{"formula": "Fe3GaAl2", "sg": "P4/mmm", "xc": "HSE03", "remark": "doubtful: it relaxed to a cell whose proportions differ from the given one's by over 8%", "lowest optical phonon frequency at Γ (imaginary shown as negative) [1/cm]": 111.0}